Calculated properties

Calculations on AlAs2Ga (space group P4/mmm, No. 123) with r2SCAN+rVV10 yield a near-Fermi-level density of states (DOS, window half-width ≈ 0.2 eV) of 0.481 states/eV per atom and a mean carrier speed at the Fermi energy of 6.675 10⁵ m/s.
With r2SCAN+rVV10, we obtain for cubic perovskite CaCl3Cs (+3% equibiaxial strain in (110), other strain components zero) an energy difference ΔE with respect to the unstrained lattice of 11.10 meV atom⁻¹ and an average in-plane stress (tensile positive) of 1.779 GPa.
With DFT (PBEsol), we obtain for N2NbTi (space group R3m, No. 160) a theoretical bandgap of 0.00 eV.
With DFT (PBE), we obtain for CdO6Sn2Zn (space group R3, No. 146) (sheared by +1.5% between the [11-20] and [0001] axes) an energy difference ΔE with respect to the unstrained lattice of 0.148 meV atom⁻¹ and a shear stress of 0.294 GPa.
Calculations on wurtzite CdS with DFT-LDA yield a me* of 0.11 m0. In the lab, CdS (P63mc) shows an electron mass of 0.21 m_e (average weighted mass).
Calculations on AlN (space group F-43m, No. 216) with PBE+D4 yield an ε∞ (isotropic average) of 4.574, a long-wavelength index of refraction (isotropic average) of 2.139 and an extraordinary minus ordinary refractive index of 0.000. When it is measured, the electronic permittivity is 4.2 (zinc blende). When AlN (P63mc) is measured, the refractive index is 2.19 (at 589 nm).
With PBE+D3(BJ), we obtain for O2SnZn (space group P4/nmm, No. 129) a theoretical bandgap of 1.31 eV.
With RPBE, we obtain for cubic O3W (remark: doubtful: it includes the strain energy of another functional's geometry) a ΔE (vs. P-421m phase) of 40.57 meV atom⁻¹.
Calculations on NbSi6Ta2 (space group C222, No. 21) (-1.5% (001) biaxial strain) with WC yield a density of states at the Fermi energy of 0.378 states/eV per atom.
Calculations on Hg6S2Se3Te (space group P3m1, No. 156) (-2% (0001) biaxial strain) with DFT-LDA yield an energy difference ΔE with respect to the unstrained lattice of 6.084 meV atom⁻¹ and an average in-plane stress (tensile positive) of -1.777 GPa.
With WC, we obtain for HfMo2TiW2 (space group Imm2, No. 44) (-1% (001) biaxial strain) a V/N of 17.2 Å^3/atom.
With DFT (PBEsol), we obtain for Ni4InGe (space group P-6m2) an E_form of -0.17 eV/atom.
With DFT (PBEsol), we obtain for Al3In2N6Sc (space group P31m, No. 157) a me* of 0.30 m0.
With vdW-DF-C09, we obtain for a two-dimensional structure of Se4WZr a work function of 5.77 eV.
Calculations on AlTa (space group Pm-3m, No. 221) with DFT (PBEsol) yield a near-Fermi-level density of states (DOS, window half-width ≈ 0.2 eV) of 0.967 states/eV per atom, a mean carrier speed at the Fermi energy of 4.347 10⁵ m/s and a ΔE (vs. C2/m phase) of 203.8 meV atom⁻¹.
Calculations on AlBN2 (space group P3m1, No. 156) (-2% (0001) biaxial strain) with HSE06@PBE yield a theoretical direct band gap of 6.660 eV.
Calculations on BBrN2Sr2 (space group R-3m, No. 166) with r2SCANh yield a theoretical direct band gap of 4.079 eV.
Calculations on Ba2O8Si2Ti (space group P4bm, No. 100) (-2.25% equibiaxial strain in (100), other strain components zero) with PET-MAD-S 1.6 (machine-learned potential) yield an energy difference ΔE with respect to the unstrained lattice of 9.254 meV atom⁻¹ and an average in-plane stress (tensile positive) of -4.726 GPa.
With HSE06@PBE, we obtain for ilmenite-type GeO3Zn (space group R-3, No. 148) a theoretical direct band gap of 4.509 eV.
With DFT (PBEsol), we obtain for ErHf2Zr (space group Pmm2, No. 25) a theoretical bandgap of 0.00 eV.
Calculations on O6ReSe (space group P6/mmm, No. 191) with DFT-LDA yield a V/N of 14.0 Å^3/atom.
Calculations on 2H-ScCuO2 (space group P63/mmc) (-0.8% biaxial strain in the (0001) plane) with DFT (PBE) yield a frequency of the lowest Γ-point optical mode (negative values denote imaginary frequencies) of 53.92 cm-1 and an ε∞ (isotropic average) of 5.894.
With DFT (PBE), we obtain for GaN (at the lattice parameters of AlN) a static dielectric constant ε0 of 9.4. Experiment gives unstrained GaN (wurtzite, P63mc) a static permittivity of 9.
Calculations on Al6Cu3Mn2Re (space group C2/m, No. 12) (under uniaxial strain of +4.5% in the [001] direction, other dimensions fixed) with DFT (PBE) yield a near-Fermi-level density of states (DOS, window half-width ≈ 0.4 eV) of 0.477 states/eV per atom, a spin polarisation in the vicinity of the Fermi level of -19.88 %, a largest single-site spin moment (m_max) of 2.631 μ_B, an energy difference ΔE with respect to the unstrained lattice of 15.68 meV atom⁻¹ and a uniaxial stress (tension positive) of 7.838 GPa.